First-principles data

We ran RPBE on Pd/ZrN(100) (single adatom, bare surface) (adsorbed without reacting with the surface) (remark: the same calculation in r2SCAN+rVV10 missed its lab check) and found that its −E_ads, relative to the free atom (positive for stable adsorption) is 2.36 eV.